Task: estimate the SevenNet-0+D3(BJ) (machine-learned potential) result for monoclinic ordered Hf$_{0.75}$Zr$_{0.25}$Se$_2$ (No. 10).
Answer: E$_f$ -1.22 eV atom⁻¹

Task: estimate the WC result for tetragonal Zn$_2$PdNiAs$_2$ (No. 115).
Answer: E$_f$ -0.26 eV atom⁻¹

Task: estimate the SevenNet-l3i5 (machine-learned potential) result for tetragonal PbK$_2$F$_2$Cl$_2$ (No. 139).
Answer: E$_f$ -2.15 eV atom⁻¹

Q: What does hybrid DFT (HSE06) give for tetragonal Cs$_2$RbOCl (No. 127)?
A: The E$_f$ is -1.34 eV atom⁻¹.

Task: estimate the DFT (PBEsol) result for trigonal CGeSi$_4$ (No. 156).
Answer: E$_f$ 0.29 eV atom⁻¹

Task: estimate the TM result for tetragonal Ga$_3$ZnBa (No. 119).
Answer: E$_f$ -0.43 eV atom⁻¹

Task: estimate the DFT (LDA) result for orthorhombic ordered Hg$_{0.25}$Mg$_{0.5}$Zn$_{0.25}$Se$_{0.25}$Te$_{0.75}$ (No. 38).
Answer: E$_f$ -0.57 eV atom⁻¹

Task: estimate the hybrid DFT (HSE06) result for hexagonal AgCsS (No. 194).
Answer: E$_f$ -0.72 eV atom⁻¹